PBEsol+DMFT gives V$_2$Cr$_2$GaSe$_8$(110) surface in Imm2 (5.0 Å film) a long-time d-shell moment in the paramagnet (maximum over sites) of 3.265 μ_B and a maximum equal-time d-shell moment of 3.519 μ_B.

r2SCAN predicts that a neutral copper vacancy (VCu) in HfTiNi$_2$Cu$_2$Ga$_2$ in P-4m2 (32-atom cell) has an electronic DOS in a window of about ±0.4 eV centered on the Fermi energy of 0.458 states/eV per atom.

HISS gives the (110) surface of Sc2Ag3Ga2 in Cmmm (12.0 Å film) (remark: doubtful: it includes the strain energy of another functional's geometry) a specific surface energy of 1.16 J m-2.

PET-OMat-S (machine-learned potential) predicts that a neutral boron vacancy (VB) in Ta$_2$NbB$_6$ in P-31m (27-atom cell, from the pure elements) has a formation enthalpy of 0.35 eV.

SevenNet-l3i5 (machine-learned potential) predicts that Zn substituting for Au (site 4 of 5) in MgAu14Cu in P4/mmm (1 in 28) has a ΔE$_{sub}$ of -0.43 eV.

r2SCAN gives a neutral Ga-on-Al antisite in InGa2Al2N5 in Imm2 (30-atom cell, from the pure elements) a formation enthalpy of 1.96 eV.

PET-MAD-S 1.6 (machine-learned potential) gives a neutral helium interstitial (He$_{i}$) in Ba$_2$Pt$_4$Ga$_3$Sn in P-4m2 (30-atom cell, from the pure elements) a formation enthalpy of 1.57 eV.

r²SCAN+D3(BJ)-ATM gives Rb$_4$AuBr$_3$ in Cmmm a computed largest E$_g$ near the Fermi energy of 3.721 eV and a computed gap between the highest occupied and lowest unoccupied levels of 3.721 eV.

HSE06 predicts that yttrium on the chromium site (YCr) in A15 Cr$_3$Si (1 in 24) has an electronic DOS in a window of about ±0.4 eV centered on the Fermi energy of 0.465 states/eV per atom.

r2SCAN predicts that Ta$_2$RuPt(001) surface in C2/m (9.7 Å film) has an electron work function of 4.31 eV.

r²SCAN+D3(BJ)-ATM+SOC predicts that the (11-20) surface of Na2ThF6 in P-31m (5.6-Å-thick slab) has an E$_{vac}$ − E$_{VBM}$ of 8.22 eV.

r2SCAN predicts that SrIrGaO6 in P312 has a computed band gap of 0.00 eV.